Within DFT-r2SCAN, CaBe2Ge2-type Ni2CeAs2 is found to have a fractional change in magnetic moment per fractional change in volume of 1.31 and an incompressibility K of 122 GPa.
Within DFT-r2SCAN, Mg2CoZn3 (space group R-3m) is found to have a fractional change in magnetic moment per fractional change in volume of 2.09 and an incompressibility K of 76.7 GPa.
Within DFT-r2SCAN, Ni12Gd2As7 (space group P-6) is found to have a fractional change in magnetic moment per fractional change in volume of 0.02 and an incompressibility K of 157 GPa.
Co4B3 (space group C2/c) was studied in DFT-r2SCAN, where its fractional change in magnetic moment per fractional change in volume equals 1.69 and its incompressibility K equals 260 GPa.
FeNb3(PO4)6 (space group R3) was studied in r2SCAN+U, where its fractional change in magnetic moment per fractional change in volume equals 0.01 and its incompressibility K equals 66.2 GPa.
Within DFT-r2SCAN, Mn13Ge2 (space group P-1) is found to have a fractional change in magnetic moment per fractional change in volume of 0.64 and an incompressibility K of 79.7 GPa.
Within DFT-r2SCAN, Cr3Al4 (space group I4/mmm) is found to have a fractional change in magnetic moment per fractional change in volume of 2.08 and an incompressibility K of 110 GPa.
Mo3Sr4O10 (space group Immm) was studied in r2SCAN+U, where its fractional change in magnetic moment per fractional change in volume equals 0.68 and its incompressibility K equals 161 GPa.
Cu2PdMn (space group P4/mmm) was studied in DFT-r2SCAN, where its fractional change in magnetic moment per fractional change in volume equals 0.15 and its incompressibility K equals 150 GPa.
Within DFT-r2SCAN, SnCoMg4 (space group Immm) is found to have a fractional change in magnetic moment per fractional change in volume of 0.71 and an incompressibility K of 49.0 GPa.
SnGa2Y5 (space group I4/mcm) was studied in DFT-r2SCAN, where its fractional change in magnetic moment per fractional change in volume equals 3.50 and its incompressibility K equals 62.0 GPa.
Within DFT-r2SCAN, Sn7Gd3 (space group Cmmm) is found to have a fractional change in magnetic moment per fractional change in volume of 0.04 and an incompressibility K of 61.0 GPa.
Within r2SCAN+rVV10, Mo6MnTe6 (space group C2/m) is found to have a fractional change in magnetic moment per fractional change in volume of 0.05 and an incompressibility K of 28.9 GPa.
TbMgCo4 (space group F-43m) was studied in DFT-r2SCAN (remark: 4f moments left out), where its fractional change in magnetic moment per fractional change in volume equals 0.90 and its incompressibility K equals 121 GPa.
Within DFT-r2SCAN, AlCrCo2 (space group Fm-3m) is found to have a fractional change in magnetic moment per fractional change in volume of 0.43 and an incompressibility K of 215 GPa.
Within r2SCAN+rVV10, Bi2Sc2Sr2S (space group I4/mmm) is found to have a fractional change in magnetic moment per fractional change in volume of 1.89 and an incompressibility K of 49.0 GPa.
Within r2SCAN+U, La2BiNiO6 (space group P21/c) is found to have a fractional change in magnetic moment per fractional change in volume of 0.49 and an incompressibility K of 142 GPa.
Within DFT-r2SCAN, PdIr3Y4 (space group P4/mmm) is found to have a fractional change in magnetic moment per fractional change in volume of 5.77 and an incompressibility K of 127 GPa.
Within DFT-r2SCAN, GdLaO2 (space group R-3m) is found to have a fractional change in magnetic moment per fractional change in volume of -0.01 and an incompressibility K of 121 GPa.
Within r2SCAN+rVV10, rhenium hexachloride (space group R-3) is found to have a fractional change in magnetic moment per fractional change in volume of -0.11 and an incompressibility K of 17.9 GPa.
Co9LaSi4 (space group I4/mcm) was studied in DFT-r2SCAN, where its fractional change in magnetic moment per fractional change in volume equals 0.96 and its incompressibility K equals 190 GPa.
Within DFT-r2SCAN, Ga2Ir2CoTi2Mg (space group P-4m2) is found to have a fractional change in magnetic moment per fractional change in volume of 1.01 and an incompressibility K of 177 GPa.
MoVNb14 (space group P4/mmm) was studied in DFT-r2SCAN, where its fractional change in magnetic moment per fractional change in volume equals 2.40 and its incompressibility K equals 174 GPa.
Within DFT-r2SCAN, CrRh4CuAl2 (space group P4/mmm) is found to have a fractional change in magnetic moment per fractional change in volume of 1.05 and an incompressibility K of 212 GPa.